Calculated properties

According to r2SCAN+rVV10, Al7Sb5Te3 (space group R3m) has a ρ of 4.36 g/cc, a ΔE vs. competing phases of 17 meV atom⁻¹ and an E_coh per atom of 3.50 eV per atom. According to r²SCAN, Al2B7C8N3 (space group Amm2) has an E_f of -0.32 eV per atom.